Calculated properties

[r2SCAN+U] MgMn3Fe8O16 (P-4m2): density ρ = 4.80 g cm⁻³, ΔE vs. competing phases = 11 meV atom⁻¹
[PBE] TiBe2Si2 (#139): density ρ = 3.19 g cm⁻³, ΔE vs. competing phases = 306 meV atom⁻¹, cohesion energy = 4.41 eV/atom, density of states at the Fermi energy = 0.44 per eV per atom
[r2SCAN] NaErP2S6 (P-1): density ρ = 3.30 g cm⁻³, ΔE vs. competing phases = -30 meV atom⁻¹
[r2SCAN+U] hexagonal CsNiF3 (#194): density ρ = 4.69 g cm⁻³, ΔE vs. competing phases = 7 meV atom⁻¹
[r2SCAN] YbHBr (P4/nmm): density ρ = 7.13 g cm⁻³, ΔE vs. competing phases = -26 meV atom⁻¹, cohesion energy = 3.38 eV/atom
[r2SCAN] Ba2MnFeO6 (P4/mmm): density ρ = 6.59 g cm⁻³, cohesion energy = 5.23 eV/atom, density of states at the Fermi energy = 0.154 per eV per atom
[r2SCAN+U] Co4O(PO4)2Cl (#31): density ρ = 3.66 g cm⁻³, ΔE vs. competing phases = 91 meV atom⁻¹
[r2SCAN] Li7Cu2Ga (Imma), no spin: density ρ = 2.76 g cm⁻³, cohesion energy = 2.22 eV/atom, density of states at the Fermi energy = 0.286 per eV per atom
[PBE] GdMg7 (#63): density ρ = 2.79 g cm⁻³, ΔE vs. competing phases = 5 meV atom⁻¹, cohesion energy = 1.81 eV/atom, density of states at the Fermi energy = 0.59 per eV per atom
[r2SCAN] LiAl(CO3)2 (R-3): density ρ = 2.95 g cm⁻³, cohesion energy = 5.84 eV/atom
[r2SCAN] NiTi2S4 (C2/m): density ρ = 4.12 g cm⁻³, ΔE vs. competing phases = 8 meV atom⁻¹, cohesion energy = 5.03 eV/atom
[r2SCAN+U] RbMnFeF6 (F-43m): density ρ = 3.83 g cm⁻³, ΔE vs. competing phases = -1 meV atom⁻¹
[r2SCAN+rVV10] Cs3Rb3SeS2 (#189): density ρ = 3.92 g cm⁻³, ΔE vs. competing phases = 10 meV atom⁻¹, cohesion energy = 2.80 eV/atom
[r2SCAN+U] U5O13 (Pbcm): density ρ = 8.29 g cm⁻³, ΔE vs. competing phases = -6 meV atom⁻¹ [observed: U5O13 (orthorhombic): density 8.38 g/cm³]
[r2SCAN] LiFePO4 (#63): density ρ = 3.72 g cm⁻³, cohesion energy = 5.20 eV/atom [observed: LiFePO4 (olivine, Pnma): density 3.6 g/cm³ (theoretical (X-ray) density)]
[r2SCAN] BaTc2Ge2 (#139): density ρ = 7.23 g cm⁻³, ΔE vs. competing phases = 117 meV atom⁻¹, cohesion energy = 4.72 eV/atom, density of states at the Fermi energy = 0.51 per eV per atom
[r2SCAN+rVV10] CrNbF6 (#2): density ρ = 4.07 g cm⁻³, ΔE vs. competing phases = 69 meV atom⁻¹, cohesion energy = 5.05 eV/atom
[r2SCAN] Na2NbO2 (#194): density ρ = 4.09 g cm⁻³, ΔE vs. competing phases = 102 meV atom⁻¹, cohesion energy = 4.72 eV/atom, density of states at the Fermi energy = 0.07 per eV per atom
[r2SCAN] LiLuW2O8 (#82): density ρ = 7.90 g cm⁻³, ΔE vs. competing phases = 33 meV atom⁻¹, cohesion energy = 6.39 eV/atom
[PBE] Cs2Si2S5 (P-43m): density ρ = 2.48 g cm⁻³, ΔE vs. competing phases = -25 meV atom⁻¹, cohesion energy = 3.90 eV/atom
[PBE] CsLaAlAsTe2 (Cmcm): density ρ = 4.68 g cm⁻³, ΔE vs. competing phases = 84 meV atom⁻¹, cohesion energy = 3.78 eV/atom
[r2SCAN] BaZnO2 (#152): density ρ = 5.80 g cm⁻³, ΔE vs. competing phases = -11 meV atom⁻¹, cohesion energy = 4.56 eV/atom
[r2SCAN] FeBe4Al (#216): density ρ = 3.63 g cm⁻³, ΔE vs. competing phases = -49 meV atom⁻¹, cohesion energy = 4.10 eV/atom, density of states at the Fermi energy = 0.26 per eV per atom
[r2SCAN] alpha-Li2IrO3 (C2/m): density ρ = 7.83 g cm⁻³
[r2SCAN] ThMgCo4 (#186): density ρ = 8.93 g cm⁻³, ΔE vs. competing phases = 73 meV atom⁻¹, cohesion energy = 4.43 eV/atom, density of states at the Fermi energy = 0.70 per eV per atom
[r2SCAN+rVV10] InNbI6 (#148): density ρ = 5.57 g cm⁻³, ΔE vs. competing phases = 96 meV atom⁻¹, cohesion energy = 2.79 eV/atom
[r2SCAN+U] MgFeMo2O8 (#1): density ρ = 4.39 g cm⁻³, ΔE vs. competing phases = 29 meV atom⁻¹
[r2SCAN+rVV10] Y2TeI2 (#166): density ρ = 5.46 g cm⁻³, ΔE vs. competing phases = 12 meV atom⁻¹, cohesion energy = 4.34 eV/atom, density of states at the Fermi energy = 0.45 per eV per atom
[r2SCAN+U] CuMn2O4 (#74): density ρ = 5.37 g cm⁻³, ΔE vs. competing phases = 21 meV atom⁻¹, density of states at the Fermi energy = 0.09 per eV per atom [observed: CuMn2O4 (Fd-3m): density 5.01 g/cm³]
[r2SCAN+rVV10] RbFe2Te3 (#63): density ρ = 5.12 g cm⁻³, ΔE vs. competing phases = -22 meV atom⁻¹, cohesion energy = 3.51 eV/atom
[r2SCAN+rVV10] AgSn3SbTe5 (Cm): density ρ = 6.73 g cm⁻³, ΔE vs. competing phases = 19 meV atom⁻¹, cohesion energy = 3.09 eV/atom
[r2SCAN+rVV10] Cs2PdI5 (P4/mmm): density ρ = 4.76 g cm⁻³, ΔE vs. competing phases = 23 meV atom⁻¹, cohesion energy = 2.67 eV/atom